First-principles data

the sodium lanthanum hafnium oxide NaLaHf₂O₆ [I4̄2m] (under biaxial strain of -2% in the (110) plane) was studied in GGA-PBE, where its computed direct gap E_g,dir equals 3.998 eV.
Sb₄PO₄Cl [C2/m] was studied in GGA-PBEsol (remark: doubtful: the gap is so narrow that the bands may be crossed or inverted), where its computed direct gap E_g,dir equals 0.039 eV.
CuAsBr₄ [C2/m] was studied in GGA-PBEsol, where its computed direct gap E_g,dir equals 0.234 eV.
Within GW (G0W0 from PBEsol), the indium gallium aluminum phosphide InGa₂AlP₄ [P4̄m2] (+4.5% axial strain along [001] at fixed cross-section) is found to have a computed direct gap E_g,dir of 1.854 eV.